Ag₅PtSr₆ (Cmmm, #65) | DFT (r2SCAN) | g(E_F) 0.70 per eV per atom
MnNaAsO₄ (Pnma, #62) | hybrid DFT (HSE06) | maximum absolute site-projected moment within Mn spheres 4.24 μB